Relaxed structures from a DFT study of interstitial P in InP (F-43m)

They can include metastable forms, forms that only their symmetry keeps from distorting, and reference structures, such as a clean host or a free molecule. Many lattices were held, and may come from another functional. Learned potentials proposed many of the starting structures, and made any amorphous part.

A supercell with the defect (32 In and 33 P atoms, net moment 1 μB), relaxed in r2SCAN:
65
Lattice="0 0 11.8134 0 11.8135 0 -11.8135 0 0" pbc="T T T"
In -5.916 5.915 0.001
P -0.546 4.008 0.516
P -4.545 1.361 1.507
P -10.307 1.451 1.493
P -7.386 4.428 1.47
P -4.442 7.418 1.459
P -10.27 7.484 1.508
P -7.383 10.313 1.483
P -1.482 10.361 1.476
P -2.051 3.977 2.031
In -8.863 5.899 2.935
In -5.923 2.958 2.963
In -5.92 8.858 2.963
In -0.001 8.915 2.957
In -8.836 11.8 2.951
In -2.976 11.796 2.974
In -11.78 2.793 3.103
In -3.041 6.035 3.054
P -7.391 1.474 4.438
P -10.351 4.435 4.426
P -7.386 7.367 4.43
P -1.452 7.424 4.445
P -10.32 10.351 4.44
P -1.501 1.371 4.536
P -4.462 4.43 4.46
P -4.447 10.317 4.451
In -5.913 0.008 5.914
In -8.878 2.945 5.905
In -2.97 2.954 5.917
In -5.906 5.905 5.91
In -0.003 5.915 5.914
In -8.848 8.869 5.888
In -2.964 8.855 5.92
In -11.791 11.77 5.964
P -7.338 4.396 7.338
P -10.353 1.489 7.405
P -4.431 1.467 7.397
P -1.475 4.43 7.383
P -10.317 7.397 7.363
P -4.422 7.364 7.395
P -7.383 10.337 7.384
P -1.482 10.309 7.381
In -8.744 5.938 8.746
In -8.852 0.021 8.849
In -11.786 8.894 8.829
In -5.891 8.867 8.845
In -2.944 11.786 8.838
In -5.903 2.946 8.87
In -11.811 2.998 8.896
In -2.93 5.899 8.871
P -10.192 4.498 10.188
P -7.395 1.485 10.346
P -1.498 1.453 10.31
P -7.361 7.398 10.319
P -1.484 7.465 10.289
P -4.436 10.342 10.32
P -10.33 10.361 10.33
P -4.426 4.433 10.352
In -11.564 6.197 11.607
In -0.004 0.024 11.81
In -3.125 2.776 11.778
In -8.895 2.991 11.793
In -8.829 8.899 11.785
In -2.956 8.9 11.807
In -5.967 11.76 11.791

A supercell with the defect (32 In and 33 P atoms, net moment 1 μB), relaxed in HSE06:
65
Lattice="0 0 11.8134 0 11.8135 0 -11.8135 0 0" pbc="T T T"
In -5.916 5.915 0.001
P -0.539 4.001 0.508
P -4.543 1.364 1.508
P -10.31 1.455 1.493
P -7.385 4.429 1.471
P -4.442 7.419 1.459
P -10.269 7.482 1.506
P -7.384 10.315 1.483
P -1.481 10.36 1.477
P -2.046 3.972 2.025
In -8.862 5.898 2.936
In -8.839 11.801 2.949
In -5.923 2.957 2.963
In -3.04 6.032 3.049
In -5.92 8.858 2.963
In 0 8.913 2.957
In -2.975 11.796 2.975
In -11.779 2.794 3.104
P -7.392 1.474 4.438
P -10.351 4.435 4.427
P -7.386 7.368 4.429
P -1.454 7.422 4.444
P -10.321 10.35 4.439
P -1.5 1.374 4.534
P -4.458 4.428 4.456
P -4.446 10.318 4.451
In -5.913 0.008 5.914
In -8.878 2.945 5.907
In -2.968 2.953 5.918
In -5.905 5.903 5.908
In -0.003 5.915 5.915
In -8.847 8.869 5.888
In -2.964 8.855 5.921
In -11.793 11.771 5.962
P -7.34 4.398 7.338
P -10.353 1.489 7.405
P -4.43 1.467 7.396
P -1.475 4.43 7.383
P -10.317 7.397 7.363
P -4.422 7.364 7.395
P -7.383 10.338 7.383
P -1.482 10.31 7.382
In -8.748 5.936 8.749
In -8.852 0.021 8.849
In -11.786 8.894 8.829
In -5.89 8.867 8.845
In -2.942 11.788 8.84
In -5.905 2.945 8.869
In -11.811 2.996 8.897
In -2.93 5.898 8.872
P -10.198 4.497 10.194
P -7.397 1.485 10.346
P -1.498 1.456 10.315
P -7.362 7.398 10.319
P -1.484 7.466 10.288
P -4.437 10.343 10.321
P -10.33 10.362 10.33
P -4.429 4.432 10.35
In -11.567 6.196 11.606
In -0.004 0.026 11.811
In -3.127 2.778 11.778
In -8.895 2.992 11.795
In -8.829 8.899 11.785
In -2.956 8.9 11.808
In -5.965 11.763 11.793

A supercell with the defect (32 In and 33 P atoms, net moment 1 μB), relaxed in PBEsol:
65
Lattice="0 0 11.8134 0 11.8135 0 -11.8135 0 0" pbc="T T T"
P -0.519 3.949 0.542
P -10.296 1.447 1.491
P -4.546 1.364 1.496
P -7.387 4.431 1.468
P -4.446 7.424 1.454
P -10.272 7.486 1.517
P -7.383 10.308 1.478
P -1.482 10.363 1.473
P -2.087 3.949 2.043
In -8.858 5.903 2.939
In -5.923 2.957 2.954
In -3.036 6.041 3.042
In -5.919 8.861 2.966
In -0.001 8.924 2.961
In -8.831 11.794 2.951
In -2.974 11.805 2.966
In -11.757 2.817 3.087
P -7.387 1.474 4.435
P -10.343 4.444 4.434
P -4.455 4.428 4.445
P -7.38 7.369 4.435
P -1.453 7.428 4.444
P -4.442 10.326 4.446
P -10.317 10.353 4.444
P -1.49 1.386 4.517
In -5.909 0.01 5.914
In -8.878 2.937 5.906
In -2.964 2.957 5.908
In -5.902 5.894 5.909
In -0.005 5.921 5.915
In -8.847 8.867 5.892
In -2.966 8.86 5.919
In -11.795 11.776 5.96
P -7.344 4.395 7.34
P -10.356 1.489 7.408
P -4.421 1.468 7.391
P -1.475 4.432 7.38
P -10.317 7.396 7.368
P -4.423 7.364 7.391
P -7.382 10.34 7.382
P -1.481 10.309 7.384
In -8.853 0.019 8.848
In -8.758 5.926 8.756
In -11.785 8.89 8.837
In -5.894 8.863 8.84
In -2.937 11.79 8.843
In -5.901 2.94 8.862
In 0.001 3 8.895
In -2.928 5.906 8.869
P -10.217 4.494 10.21
P -7.395 1.485 10.342
P -1.496 1.468 10.318
P -4.435 4.442 10.34
P -7.368 7.397 10.315
P -1.479 7.454 10.302
P -4.439 10.342 10.313
P -10.332 10.364 10.332
In -11.585 6.173 11.652
In -0.004 0.031 11.812
In -3.135 2.791 11.768
In -8.892 2.99 11.792
In -5.921 5.92 11.812
In -8.836 8.894 11.784
In -2.958 8.902 11.803
In -5.968 11.756 11.787

A supercell with the defect (32 In and 33 P atoms, net moment 1 μB), relaxed in RPBE:
65
Lattice="0 0 11.8134 0 11.8135 0 -11.8135 0 0" pbc="T T T"
P -0.527 3.945 0.532
P -10.292 1.445 1.494
P -4.553 1.358 1.504
P -7.389 4.431 1.467
P -4.444 7.424 1.45
P -10.278 7.487 1.521
P -7.385 10.299 1.479
P -1.484 10.37 1.471
P -2.076 3.94 2.05
In -8.862 5.9 2.936
In -5.919 2.967 2.956
In -3.016 6.05 3.027
In -5.917 8.856 2.968
In 0 8.937 2.96
In -8.822 11.794 2.951
In -2.974 11.805 2.972
In -11.756 2.795 3.106
P -7.383 1.478 4.434
P -10.343 4.441 4.433
P -4.448 4.442 4.438
P -7.384 7.365 4.433
P -1.441 7.431 4.441
P -4.442 10.321 4.45
P -10.315 10.361 4.446
P -1.493 1.374 4.535
In -5.909 0.011 5.912
In -8.879 2.937 5.905
In -2.97 2.961 5.903
In -5.9 5.897 5.905
In -0.003 5.917 5.916
In -8.847 8.868 5.889
In -2.965 8.85 5.917
In -11.791 11.771 5.976
P -7.337 4.39 7.335
P -10.356 1.495 7.413
P -4.424 1.472 7.39
P -1.476 4.43 7.379
P -10.317 7.397 7.366
P -4.423 7.36 7.393
P -7.382 10.34 7.381
P -1.481 10.298 7.386
In -8.748 5.93 8.744
In -8.852 0.022 8.848
In -11.783 8.885 8.842
In -5.893 8.866 8.838
In -2.939 11.788 8.832
In -5.901 2.942 8.869
In -11.811 3.008 8.901
In -2.93 5.899 8.87
P -10.212 4.511 10.207
P -7.399 1.489 10.346
P -1.498 1.461 10.308
P -4.431 4.439 10.347
P -7.365 7.396 10.313
P -1.493 7.459 10.301
P -4.442 10.349 10.311
P -10.332 10.365 10.332
In -11.601 6.183 11.651
In -0.003 0.036 11.81
In -3.138 2.776 11.768
In -8.901 2.996 11.791
In -5.921 5.919 11.812
In -8.84 8.888 11.779
In -2.964 8.912 11.803
In -5.977 11.755 11.786
